PBEsol run on Na2SrPbI6 (space group R3) (remark: doubtful) finished: average electron effective mass = 1.19 mₑ
optB88-vdW run on ThLiNTe (space group #166) finished: average electron effective mass = 0.47 mₑ
mBJ run on IrPbNaH₆ (space group #156) finished: average electron effective mass = 0.77 mₑ
r²SCAN+rVV10 run on Sn₂Pb₂S₃Te (space group #8) finished: average electron effective mass = 0.26 mₑ
PBEsol run on Bi₂Na₃SbTe₆ (space group #12) (remark: doubtful: it relaxed to a cell whose proportions differ from the given one's by over 8%) finished: average electron effective mass = 0.13 mₑ
r²SCAN+rVV10 run on Ge₄F₄IBr₃ (space group #8) finished: average electron effective mass = 0.57 mₑ
r²SCAN+D3(BJ)-ATM run on GaIn₃Se₂S₂ (space group #160) finished: average electron effective mass = 0.15 mₑ
SG4 run on LaSbO4 (space group I41/a) finished: average electron effective mass = 0.46 mₑ
mBJ run on ZnKCsSiTe₄ (space group #23) finished: average electron effective mass = 0.47 mₑ
PBEsol+SOC run on La2O2Te (space group P-3m1) finished: average electron effective mass = 0.69 mₑ
r2SCAN run on Au₂SiSe₃ (space group #9) finished: average electron effective mass = 0.67 mₑ
mTASK run on Sr₃SSe₂ (space group #164) finished: average electron effective mass = 0.41 mₑ
r²SCAN+SOC run on ScAcAg₂Se₄ (space group #10) finished: average electron effective mass = 0.64 mₑ
r2SCAN run on Fr4Na4TeSe3 (space group I4mm) finished: average electron effective mass = 0.22 mₑ
SCAN run on BaKAs (space group #216) finished: average electron effective mass = 0.25 mₑ
r2SCAN run on Rh4Sb3AsSe4 (space group R3) finished: average electron effective mass = 0.35 mₑ